Crystal; Space group; Case; Method; Remark; Distance from the As atom to its nearest neighbour, Zn (charge +1) [Å]; Displacement of the As atom from the lattice site (charge +1) [Å]
MgZn3Se4; P-43m; As on Se's site, an ordered alloy; r2SCAN; this charge state isn't settled; 2.41; 0.74